crystal, space group, method, result
YMn4Si2, Cmmm, DFT-r2SCAN, magnetization M 0.0 μ_B/atom
C22H16Cl4CuS18, P-1, r2SCAN+rVV10, Cl 3p orbital occupancy per atom 5.6; band center ε_3p − E_VBM of occupied Cl states -2.04 eV
NH4PbI3, Pnma, r2SCAN+rVV10, mh* along b 1.2 mₑ; effective mass of holes in the c direction 1.3 mₑ; mh* along a 1.3 mₑ
AuFePd6, #123, DFT-r2SCAN, imaginary dielectric function ε2 (interband only) at 0.5 eV 57; imaginary dielectric function ε2 (interband only) at 0.75 eV 44; imaginary dielectric function ε2 (interband only) at 1 eV 50; imaginary dielectric function ε2 (interband only) at 1.25 eV 46; imaginary dielectric function ε2 (interband only) at 1.5 eV 34; imaginary dielectric function ε2 (interband only) at 2 eV 23
BaGa2O6Ti, #15, DFT-r2SCAN, calculated E_gap 3.6 eV
Cr2Ni9As, P-1, DFT-r2SCAN, magnetization M 0.0 μ_B/atom
Gd2NiO4, #139, DFT-HSE06, largest unsigned sphere-projected magnetic moment among gadolinium sites 6.84 Bohr magnetons; largest unsigned sphere-projected magnetic moment among nickel sites 1.60 Bohr magnetons
C6Cs2KN6Rh, #14, DFT-r2SCAN, band-gap shift per unit pressure 45.1 meV/GPa; calculated change in band gap per unit volumetric strain -0.71 eV; calculated hydrostatic deformation potential of the lowest direct gap (dE/d ln V) -0.78 eV; bulk modulus of elasticity 15.7 GPa
Ge3Sr3Zn2, #63, DFT-r2SCAN, shortest Zn–Ge bond length 2.64 Å; dNN(Ge–Ge) 2.65 Å; shortest Sr–Ge bond length 3.17 Å; shortest Sr–Zn bond length 3.18 Å
Ba2Ga6RhRu, #71, DFT-r2SCAN, Ba 5p orbital occupancy per atom 5.9; mean energy of the filled barium 5p states measured from the Fermi level -14.07 eV; Ru 4d orbital occupancy per atom 7.5; mean energy of the filled ruthenium 4d states measured from the Fermi level -2.94 eV; Rh 4d orbital occupancy per atom 8.4; mean energy of the filled rhodium 4d states measured from the Fermi level -3.50 eV
LiSTl, #129, r2SCAN+rVV10 shifted to the HSE06 gap, long-wavelength refractive index 2.70; ε∞ 7.31; refractive index at 589 nm 3.04; birefringence in the long-wavelength limit 0.142; birefringence Δn at 589 nm 0.126; lowest photon energy with direct absorption coefficient α_dir ≥ 1 μm⁻¹ 2.16 eV
AgO8Te2Y, #82, DFT-r2SCAN, Te 5p orbital occupancy per atom 1.3; band center ε_5p − E_VBM of occupied Te states -6.09 eV; O 2p orbital occupancy per atom 5.0; band center ε_2p − E_VBM of occupied O states -3.63 eV